Calculated properties

[r²SCAN] amorphous In-Ga-Zn oxide (In:Ga:Zn = 2:3:1), O atom (bonded to 2 Ga and 1 Zn; 3.05 Å from the defect) at an O vacancy holding two H (charge +2; as one H on metal and a hydroxyl; the missing O was bonded to 1 In, 2 Ga and 1 Zn; nearest metals Ga at 1.8 Å, Ga at 2.3 Å, In at 2.4 Å, Zn at 2.8 Å and Ga at 3.4 Å) (remark: not checked against measurements; a learned potential made the glass; without the cell's charged background, about 0.2 eV higher per unit of positive charge; with the core hole its sign may differ): initial-state contribution to the O 1s binding energy shift from the average over O atoms in the defect-free film = 0.06 eV, initial-state O 1s core-level shift (CLS) from the same atom's binding energy in the pristine structure = 0.24 eV
[r2SCAN+rVV10] hydroxylated monoclinic ZrO2(-111), with 4.5 bridging OH per nm², N atom (bonded to 2 C and Si) of intact adsorbed SiH3(NiPr2), coverage 0.75 per nm² (remark: a bond of the surface opens): shortest N–C bond = 1.47 angstrom, maximum N–C bond length = 1.48 angstrom, N-Si bond distance = 1.78 angstrom, vertical offset Δz from the highest non-H atom of the pre-adsorption surface = 1.7 angstrom
[r²SCAN] hafnon (hafnium orthosilicate), Al_Si–N_O center, charge +3, C1 symmetry, local vibrational mode: the only one, mainly a stretch of O-N (remark: its lab check passed, but had no case like this): harmonic wavenumber = 1795 cm-1, ν̃_harm (¹⁴N → ¹⁵N at the defect's N) = 1763 cm-1, harmonic wavenumber after ¹⁶O → ¹⁸O isotopic substitution of one oxygen atom 1.17 Å from the defect's nitrogen = 1749 cm-1
[r²SCAN] amorphous InZnO_x (In/Zn = 2/1), O atom (neighbours In at 2.10 Å (which has 5 O), In at 2.13 Å (5 O), In at 2.20 Å (5 O); 2.62 Å from the defect) at an O vacancy holding one H (charge +1; as H on metal; the missing O was bonded to 4 In; nearest metals In at 2.1 Å, In at 2.2 Å, In at 2.4 Å, In at 2.8 Å and Zn at 3.7 Å) (remark: not checked against measurements; a learned potential made the glass; the structure isn't a minimum in HSE06; without the cell's charged background, about 0.2 eV higher per unit of positive charge; with the core hole its sign may differ): initial-state contribution to the O 1s binding energy shift from the average over O atoms in the defect-free film = 0.38 eV, initial-state O 1s core-level shift (CLS) from the same atom's binding energy in the pristine structure = 0.38 eV
[r²SCAN] amorphous InGaO_x (In/Ga = 1/2), O atom (bonded to 1 In and 2 Ga; to 2 In and 2 Ga without the defect; 2.47 Å from the defect) at interstitial H (charge +1; as a hydroxyl; nearest metals Ga at 2.5 Å, In at 2.9 Å, In at 2.9 Å, Ga at 3.0 Å and Ga at 3.2 Å) (remark: not checked against measurements; a learned potential made the glass; the structure isn't a minimum in HSE06; without the cell's charged background, about 0.2 eV higher per unit of positive charge; with the core hole its sign may differ): initial-state contribution to the O 1s binding energy shift from the average over O atoms in the defect-free film = -0.89 eV, initial-state O 1s core-level shift (CLS) from the same atom's binding energy in the pristine structure = -0.33 eV
[transition-state theory on rev-vdW-DF2 with r2SCAN+rVV10's prefactor] isolated Os atom on TiN(111) capped with a complete layer of O on the lattice sites of the next N layer (remark: the same calculation in r2SCAN+rVV10 missed its lab check on barriers; the adatom is metastable, as it's lower once it enters or rearranges the surface; an idealized termination): Γ_hop per path in the easiest direction at 25 °C = 0.0023 s⁻¹, Γ_hop per path in the easiest direction at 100 °C = 2.8 s⁻¹, Γ_hop per path in the easiest direction at 250 °C = 9300 s⁻¹, Γ_hop per path in the easiest direction at 400 °C = 840000 s⁻¹
[HSE06 on r2SCAN geometries] amorphous In-Zn oxide (In:Zn = 5:1), In atom (bonded to 5 O; 2.20 Å from the defect) at an O vacancy holding one H (charge +1; as H on metal; the missing O was bonded to 4 In; nearest metals In at 2.1 Å, In at 2.2 Å, In at 2.2 Å, In at 2.4 Å and In at 3.8 Å) (remark: such values missed their lab check, which had only other elements; a learned potential made the glass; includes a lasting rearrangement of the glass): nuclear quadrupole interaction constant C_Q(¹¹⁵In) = 222 MHz
[transition-state theory on RPBE with r2SCAN+rVV10's prefactor] a single Ta adatom on Cu(100) under 3% of biaxial compression (remark: not checked against measurements; functionals disagree on its spin): Γ_hop per path in the easiest direction at 25 °C = 5.8 s⁻¹, Γ_hop per path in the easiest direction at 100 °C = 1300 s⁻¹, Γ_hop per path in the easiest direction at 250 °C = 600000 s⁻¹, Γ_hop per path in the easiest direction at 400 °C = 1.8e+07 s⁻¹
[PBEsol] rock salt-type GaN:Be,Hf (25% Be, 25% Hf, relative to all cations), unstressed, disorder represented by a single Ga24Be12Hf12N48 quasirandom cell (remark: the same calculation in r2SCAN+rVV10 missed its lab check): relative energy with respect to the wurtzite phase = 382.0 meV per formula unit
[rev-vdW-DF2] subsurface interstitial C under the Mo(100) surface, 1.3 C atoms/nm², most stable site up to 2.15 Å deep: lowest of the three C normal-mode frequencies in a rigid host = 528 cm-1, middle of the three vibrational frequencies of C (host atoms fixed) = 529 cm-1, vibrational wavenumber of C in the frozen host (highest of its three modes) = 802 cm-1
[r2SCAN+rVV10] wurtzite GaN co-doped with Zn (25% of cation sites) and Sn (25% of cation sites), unstressed, disorder represented by a single Ga24Zn12Sn12N48 quasirandom cell: mean Bader net atomic charge on gallium = 1.65 e, mean Bader net atomic charge on zinc = 1.12 e, mean Bader net atomic charge on tin = 2.02 e, mean Bader net atomic charge on nitrogen = -1.61 e
[r²SCAN] 4H-SiC (space group P63mc), Cl on C's site next to Ga on Si's site, 4H polytype, charge +1, Cs symmetry: average distance between the defect Cl atom and 2 neighboring Si atoms = 2.226 angstrom, total spin moment m_spin = 1 μ_B
[LAK on r2SCAN+rVV10 geometries] 2H-MoSe2 (P63/mmc) with a substitutional P_Se density of 3.2×10²⁰ cm⁻³ (1% of the Se sublattice), non-SOC calculation, bulk layered phase, ordered array of charge-neutral dopants, undoped lattice constants from r2SCAN+rVV10 (remark: not checked against measurements): change in VBM energy due to doping, with the host atom cores as reference = 0.064 eV, remaining spectral weight at the top of the valence band = 90 %, P share of the VB edge = 3.2 %, VBM exchange splitting ΔE_ex (minority − majority) = 0.023 eV, ΔE_C on doping (host-core aligned) = 0.016 eV, retained spectral weight at the conduction band minimum (CBM) = 99 %
[optB86b-vdW] antiparallel bilayer of GaSe-type AlSe on PtSe2 sliding from AbC AccA to AbC BaaB stacking, stacking written from the bottom layer up, anion sites capitalized, lattice mismatch fully accommodated by strain (remark: not checked against measurements): in-plane lattice constant = 3.730 angstrom, change in the electrostatic potential step (top vacuum minus bottom vacuum) = -85.9 mV, switchable 2D polarization (half the absolute change in out-of-plane dipole moment per unit area) = 0.380 pC/m
[r2SCAN+rVV10//rev-vdW-DF2] H adatom on Cl-precovered, Si-terminated TaSi2(10-12) (5.2 Cl/nm²), lateral cell area: 1.53 nm² (remark: the same calculation in rev-vdW-DF2 missed its lab check on clean surfaces): formation energy with H2(g) as the reference state = -0.29 eV, change in adsorption energy relative to the clean surface (positive = weaker binding) = 0.17 eV
[LAK on r2SCAN geometries] non-crystalline In–Ga–Zn oxide with [In]:[Ga]:[Zn] = 2:1:1, O atom (bonded to 1 Ga and 3 Zn; 3.59 Å from the defect) at interstitial H (charge -1; as a hydroxyl; nearest metals Zn at 2.6 Å, Ga at 2.7 Å, In at 2.7 Å, In at 2.7 Å and Zn at 3.1 Å) (remark: such values missed their lab check; a learned potential made the glass; it may ionize in a larger cell; metals trap two of the electrons, and in HSE06 such forms are almost never as stable as charge +1): C_Q (e²qQ/h) of ¹⁷O = -2.16 MHz
[optB86b-vdW on r2SCAN geometries] Ta (space group Im-3m), Rh migration by the vacancy mechanism, on Ta's site, paired with a vacancy of Ta (remark: not checked against measurements): migration barrier in all three dimensions = 1.66 eV, energy of the highest solute–vacancy exchange transition state above the lowest-energy solute–vacancy pair = 1.66 eV, E_b(solute–vacancy), with E_b > 0 for attraction = 0.29 eV
[r2SCAN molecular dynamics] reconstructed a-SiO2 surface with free OH groups, further modified with 4.1 HCl per nm², recoil ejection of SiCl2 from the surface, single trajectory, recoil energy 32.21 eV, whole SiCl2 group kicked along the outward surface normal, 2 Si–O bonds to the surface, group's Si atom 1.29 Å below the topmost atom, 1.45 nm² cell, 0 K (remark: a learned potential made the glass): maximum restoring force on SiCl2 = 9.06 eV/Å, SiCl2 rise at max. force = 0.870 angstrom, polar ejection angle θ of SiCl2 at the moment of escape = 5 °, lateral center-of-mass kinetic energy of SiCl2 upon detachment from the surface = 0.11 eV, E_kin (rot. + vib.) of the outgoing SiCl2 as it escapes the surface = 0.50 eV, lattice kinetic energy as the departing SiCl2 clears the slab = 1.79 eV
[HSE06] wurtzite AlN (space group P63mc), Ti on Al's site next to interstitial H, charge -1, spin 1/2, about Cs symmetry, nucleus: Al with 4 N at 1.83 to 1.91 Å, 3.17 Å from the atom with the most spin, mean of 2 alike (remark: the isotropic part lacks core polarization): ²⁷Al Fermi contact coupling A_iso = 23.2 MHz, ²⁷Al anisotropic hyperfine constant b (A∥ = a + 2b) = 1.45 MHz
[ωB97M-V//ωB97X-D3(BJ)] the gas-phase protolysis Nb((CH3)3CN)(N(CH3)2)3 + H2O2 → Nb((CH3)3CN)(N(CH3)2)2(OOH) + HN(CH3)2 (remark: this method missed its lab check on activation energies; part of the path wasn't followed, so the barrier may be higher): ΔH‡(298 K) relative to separated reactants on the singlet surface = -38.1 kJ mol⁻¹
[r²SCAN] amorphous InGaO_x (In/Ga = 3/1), In atom (bonded to 6 O; 2.61 Å from the defect) at interstitial H (charge -1; as a hydroxyl; nearest metals In at 2.6 Å, In at 2.6 Å, In at 2.9 Å, In at 3.2 Å and In at 3.5 Å) (remark: such values missed their lab check, which had only other elements; a learned potential made the glass; metals trap two of the electrons, and in HSE06 such forms are almost never as stable as charge +1): nuclear quadrupole interaction constant C_Q(¹¹⁵In) = 256 MHz, quadrupolar asymmetry = 0.59
[optB88-vdW//rev-vdW-DF2] reaction Rh(C2H4)2(acac)* → Rh(CH3C(O)CHC(CH2)O)(C2H4)2* + H* on Rh(211) precovered with 11.2 B per nm², 1.78 nm² cell, acac: acetylacetonate (remark: the same calculation in rev-vdW-DF2 missed its lab check on clean surfaces' barriers): E_a from the adsorbed reactant = 0.79 eV, transition-state energy relative to the gas-phase reactant = -2.02 eV
[HSE06] HfZrO4 (HZO) (space group Pc), Sc_Hf–Ta_Hf center, polar orthorhombic phase, Hf and Zr in alternate (001) planes, charge -1, spin 1/2, about C1 symmetry, nucleus: O with 1 Ta at 2.05 Å, 2 Zr at 2.10 to 2.20 Å and 1 Sc at 2.39 Å, 2.05 Å from the atom with the most spin: oxygen-17 hyperfine interaction tensor eigenvalue closest to zero = -2.47 MHz, ¹⁷O HFC principal value A_ii (second largest in magnitude) = 4.53 MHz, principal component of A(¹⁷O) with the largest absolute value = 6.17 MHz, core contribution to the ¹⁷O Fermi contact term = 0.14 MHz
[HSE06] ZnInGaO4 (indium gallium zinc oxide) (space group R3m), B_In defect, ordered supercell, q = +3, 1 unpaired electron, off-site B: shortest B–O distance among the neighbors of B and of its initial site = 1.49 angstrom, longitudinal spring constant between boron and its nearest oxygen atom among the neighbors of its relaxed and initial positions = 8.7 eV/Å², interatomic distance from B to its 2nd nearest O among the neighbours of B and of its original site = 1.50 angstrom, B–O bond-stretching force constant k (2nd closest O among the neighbours of B and of its original site) = 7.6 eV/Å², B–O distance for the 3rd nearest O atom among the neighbors of B and of its initial site = 1.50 angstrom, B–O stretching force constant for the 3rd nearest O among the neighbors of B and of its initial site = 8.1 eV/Å²